First-principles data

A loss peak (mostly the O-H stretch of OH bonded to Hf; the higher in wavenumber of 2 such) in the infrared difference spectrum (after less before, reacting groups only, field normal to the surface, 20 cm-1 line width) of the step Hf-O-H* + AlMe3 → Hf-O-AlMe2* + CH4 (earlier: HfCl4 binds at O-H and loses Cl as HCl, then H2O replaces the grafted group's Cl with OH, releasing HCl (three times)) on α-cristobalite SiO2(101) slab bearing 4.9 single silanols (≡Si-OH) per square nanometer of surface (1.6 nm² per periodic cell) was studied in r2SCAN+rVV10 (remark: not checked against measurements; the product may have lower forms), where its loss of infrared intensity per cell, expressed as that of a single line of equal height equals 100 km/mol.